First-principles data

[optB86b-vdW] In₅P₄Sb [R3m]: heat of formation = -0.1 eV per atom
[PBEsol] ScSbO₄ [P2/c]: heat of formation = -2.4 eV per atom
[r²SCAN] CaGe₂Ir₂ [I4/mmm]: heat of formation = -0.5 eV per atom
[PET-OMat-S (machine-learned potential)] TaMo5 [P-3m1]: heat of formation = -0.1 eV per atom
[r²SCAN+rVV10] Ge₃S₅Se [Cm] (remark: doubtful: it includes the strain energy of another functional's geometry): heat of formation = -0.3 eV per atom
[PET-OMat-S (machine-learned potential)] BaSr₂CaSeS₃ [Pm]: heat of formation = -2.1 eV per atom
[RPA@r²SCAN] magnesium peroxide [Cmcm] (remark: doubtful: it includes the strain energy of another functional's geometry): heat of formation = -1.7 eV per atom [expt.: MgO2 (Pa-3): formation enthalpy -622 kJ/mol (298 K)]
[r²SCAN+D3(BJ)] ScY₂Ga₂N₅ [R3m]: heat of formation = -1.2 eV per atom
[HSE06] PtNi₃Ge₂ [P4mm] (remark: doubtful: it includes the strain energy of another functional's geometry): heat of formation = -0.4 eV per atom
[LAK] Ta2V2CN3 [Pm] (remark: doubtful: it includes the strain energy of another functional's geometry): heat of formation = -1.0 eV per atom
[HSE06] Pb₄S₃Te [Cmmm]: heat of formation = -0.5 eV per atom
[PBEsol] Sb₂Te₂SeS [P1̄]: heat of formation = -0.1 eV per atom